* Al(CH3)3 on a clean GaAs(110) slab, molecular adsorption, coverage 0.74 nm⁻²: r2SCAN+rVV10 shortest Al(adsorbate)-As(surface) bond length 2.53 Å, shortest C(adsorbate)-Ga(surface) bond length 2.07 Å, largest Δd(Al-C) on adsorption 0.333 Å